When an arsenic substitutional on sulfur (As_S) (site 1 of 2) in GaSH [P1] (1 out of 8) is calculated with rVV10, the substitution energy E_sub is 2.14 eV. We ran r²SCAN+SOC on a tin substitutional on germanium (Sn_Ge) in Sc4Ge2O [I4/mmm] (1 out of 10) (remark: doubtful: it includes the strain energy of another functional's geometry) and found that its substitution energy E_sub is 0.41 eV. We ran vdW-DF3-opt1 on a silver substitutional on zinc (Ag_Zn) (site 6 of 6) in Zn3CdS2Te2 [Cm] (1 out of 12) (remark: doubtful: it includes the strain energy of another functional's geometry) and found that its substitution energy E_sub is 0.83 eV. When an aluminum substitutional on gallium (Al_Ga) in GaPd5P [P4/mmm] (1 out of 4) is calculated with PET-OMat-S (machine-learned potential), the substitution energy E_sub is -0.63 eV. When La substituting for Zr (site 1 of 4) in Zr5Te6 [P-3m1] (1 in 15) is calculated with SOGGA11 (remark: doubtful: it includes the strain energy of another functional's geometry), the substitution energy E_sub is -0.29 eV. We ran PBEsol on Ru substituting for Co in B2 CoAl [Pm-3m] (1 in 16) and found that its substitution energy E_sub is -0.16 eV. We ran PET-MAD-S 1.6 (machine-learned potential) on Cd substituting for In (site 2 of 3) in Ba2AgZn3In4 [C222] (1 in 12) and found that its substitution energy E_sub is 0.37 eV. When an indium substitutional on titanium (In_Ti) in MoSi2-type PdTi2 [I4/mmm] (1 out of 18) is calculated with HSE06 (remark: doubtful: it includes the strain energy of another functional's geometry), the substitution energy E_sub is 0.27 eV. When an iron substitutional on cobalt (Fe_Co) in Ga2Co [Fddd] (1 out of 12) is calculated with PBEsol, the substitution energy E_sub is 0.24 eV. We ran SevenNet-l3i5+D3(BJ) (machine-learned potential) on a phosphorus substitutional on sulfur (P_S) in CuAu-ordered copper indium disulfide [P-4m2] (1 out of 16) and found that its substitution energy E_sub is 1.08 eV. We ran HSE06 on Ga substituting for Al in ZrIn2Al [I4/mmm] (1 in 9) and found that its substitution energy E_sub is -0.18 eV. When an antimony substitutional on tellurium (Sb_Te) (site 2 of 2) in Mo2SSe2Te [Cm] (1 out of 4) is calculated with LDA (remark: doubtful: it includes the strain energy of another functional's geometry), the substitution energy E_sub is 1.11 eV. When a selenium substitutional on aluminum (Se_Al) in Rh2O3(II)-type aluminium oxide (1 out of 16) is calculated with MACE-MPA-0 (machine-learned potential), the substitution energy E_sub is 8.49 eV. When a zirconium substitutional on tantalum (Zr_Ta) (site 2 of 3) in Mo4Ta3Ti [P4/mmm] (1 out of 12) is calculated with BEEF-vdW, the substitution energy E_sub is 0.67 eV. We ran rev-vdW-DF2 on an antimony substitutional on bismuth (Sb_Bi) (site 2 of 2) in Bi2Sn2KRb [P3m1] (1 out of 8) (remark: doubtful: it includes the strain energy of another functional's geometry) and found that its substitution energy E_sub is -0.18 eV. When In substituting for Ge (site 6 of 9) in Ge9Si7 [P3m1] (1 in 27) is calculated with PBEsol, the substitution energy E_sub is 0.87 eV. When a titanium substitutional on tantalum (Ti_Ta) in Au4Ta [I4/mmm] (1 out of 5) is calculated with PBEsol, the substitution energy E_sub is -0.69 eV. We ran LDA on Sn substituting for Ga in YPdGa2 [Cmcm] (1 in 16) (remark: doubtful: it includes the strain energy of another functional's geometry) and found that its substitution energy E_sub is 0.18 eV. When a bismuth substitutional on tin (Bi_Sn) in Sn2Ga3PtCa3 [P31m] (1 out of 6) is calculated with PET-MAD-S 1.6 (machine-learned potential), the substitution energy E_sub is -0.35 eV. When a niobium substitutional on tantalum (Nb_Ta) in Ta2Sr3O7 [I4/mmm] (1 out of 4) is calculated with vdW-DF (remark: doubtful: it includes the strain energy of another functional's geometry), the substitution energy E_sub is 0.06 eV. We ran PET-MAD-S 1.6 (machine-learned potential) on a barium substitutional on strontium (Ba_Sr) in Ga2Ca2Sr [I4/mmm] (1 out of 5) and found that its substitution energy E_sub is -0.13 eV. When a mercury substitutional on aluminum (Hg_Al) (site 2 of 2) in D022 niobium trialuminide (1 out of 27) is calculated with PBEsol, the substitution energy E_sub is 0.97 eV. When an iodine substitutional on selenium (I_Se) in Mo2SSeTe2 [P1] (1 out of 6) is calculated with r²SCAN+rVV10, the substitution energy E_sub is 1.61 eV. We ran HSE06 on a nickel substitutional on platinum (Ni_Pt) in Al3AuPt2Zr3 [P31m] (1 out of 6) and found that its substitution energy E_sub is 1.70 eV. We ran SevenNet-0 (machine-learned potential) on a beryllium substitutional on silicon (Be_Si) in monoclinic distrontium silicate (1 out of 4) and found that its substitution energy E_sub is 5.66 eV. When a lanthanum substitutional on yttrium (La_Y) in Zn2ZrY [Fm-3m] (1 out of 8) is calculated with HSE06 (remark: doubtful: it includes the strain energy of another functional's geometry), the substitution energy E_sub is 0.67 eV. We ran r2SCAN on a tin substitutional on indium (Sn_In) (6-fold site) in In3Cs [F222] (1 out of 18) and found that its substitution energy E_sub is 0.44 eV. When P substituting for O (site 2 of 3) in NaLi2AsO4 [Pmn21] (1 in 16) is calculated with MACE-MPA-0 (machine-learned potential), the substitution energy E_sub is 5.25 eV. We ran PBEsol on Cd substituting for Au in Zr2AuAg [I4/mmm] (1 in 8) and found that its substitution energy E_sub is 0.84 eV. We ran r2SCAN on Ti substituting for Hf (14-fold site) in Hf4O [Pm-3m] (1 in 32) and found that its substitution energy E_sub is 0.08 eV. We ran PBEsol on a lead substitutional on titanium (Pb_Ti) in alpha-PbO2-type titanium(IV) oxide (1 out of 8) and found that its substitution energy E_sub is 7.20 eV. We ran PET-OMat-S (machine-learned potential) on an iodine substitutional on selenium (I_Se) in SnCdCu2S2Se2 [Fmm2] (1 out of 8) and found that its substitution energy E_sub is 0.66 eV.